NOZr2 in R-3m, at 10 GPa
functional: revTPSS
density of states within about 0.2 eV of the Fermi level: 0.370 states/eV per atom
mean Fermi velocity: 7.782 10⁵ m/s